First-principles data

When Si-site Bi in Ba3SiO5 [P-43m] (1 in 4) is calculated with AM05, the net spin moment of the cell is 1 μB and the largest spin moment on one atom is 0.188 μB.
When Cd-site Cu in MgCdZn2O4 [I-4] (1 in 5) is calculated with r2SCAN+D3(BJ), the net spin moment of the cell is 1 μB and the largest spin moment on one atom is 0.666 μB.
We ran r²SCAN on Se-site Cl (site 2 of 3) in Rb2Sb2SSe3 [P1] (1 in 12) and found that its net spin moment of the cell is 1 μB and its largest spin moment on one atom is 0.302 μB.
When Se-site Sb in MgCd2S2Se [Imm2] (1 in 5) is calculated with PBEsol+SOC, the net spin moment of the cell is 0.986 μB, the largest spin moment on one atom is 0.210 μB and the largest orbital moment on one atom, in size is 0.078 μB.
We ran SCAN+rVV10 on a neutral C-site vacancy (3-fold site) in CoC4N2H8O4 [C2/m] (38-atom cell) and found that its net spin moment of the cell is 6 μB and its largest spin moment on one atom is 2.659 μB.
We ran r2SCAN+rVV10 on a neutral Sr-site vacancy in Sr2NH [R-3m] (28-atom cell) and found that its net spin moment of the cell is 2 μB and its largest spin moment on one atom is 0.595 μB.
When Ga-site Sn (site 1 of 2) in BaGa2O4 [Cc] (1 in 8) is calculated with LDA, the net spin moment of the cell is 0.958 μB and the largest spin moment on one atom is 0.175 μB.
We ran TM on neutral H at an interstitial site in Pu2O2S [P-3m1] (30-atom cell) and found that its net spin moment of the cell is 59 μB and its largest spin moment on one atom is 4.886 μB.
We ran GGA-PBEsol on Mn-site Pb in LuMnO3 [Pnma] (25% Pb) and found that its net spin moment of the cell is 11 μB and its largest spin moment on one atom is 3.164 μB.
When Ag-site W in delafossite AgInO2 [R-3m] (1 in 7) is calculated with r2SCAN+rVV10 (remark: doubtful: the moment doesn't fit the electron count, so bands are partly filled on this k-mesh), the net spin moment of the cell is 1.518 μB and the largest spin moment on one atom is 0.624 μB.
When I substituting for Se in kesterite Cu2ZnSnSe4 [I-4] (1 in 20) is calculated with HSE (remark: doubtful), the net spin moment of the cell is 0.250 μB and the largest spin moment on one atom is 0.056 μB.
When Si substituting for P (site 3 of 3) in Ga4Al3P3Sb4 [R3m] (16.7% Si) is calculated with optB88-vdW (remark: doubtful), the net spin moment of the cell is 0.094 μB and the largest spin moment on one atom is 0.042 μB.
When a neutral As-on-Cl antisite (site 3 of 3) in Zn3AsCl3 [Pm] (28-atom cell) is calculated with r2SCAN+rVV10 (remark: doubtful: the moment doesn't fit the electron count, so bands are partly filled on this k-mesh), the net spin moment of the cell is 1.778 μB and the largest spin moment on one atom is 0.505 μB.
We ran SOGGA on Au substituting for Sc in wolframite-type ScNbO4 [P2/c] (1 in 4) and found that its net spin moment of the cell is 1.999 μB and its largest spin moment on one atom is 0.844 μB.
When a neutral O-site vacancy (next to 1 Hf and 2 Mn) in HfMnO4 [P2/c] (24-atom cell) is calculated with GGA-PBEsol (remark: not the ground state), the net spin moment of the cell is 14 μB and the largest spin moment on one atom is 3.064 μB.
We ran r²SCAN on Ta-site Rh in wolframite-type GaTaO4 (1 in 4) and found that its net spin moment of the cell is 2 μB and its largest spin moment on one atom is 0.906 μB.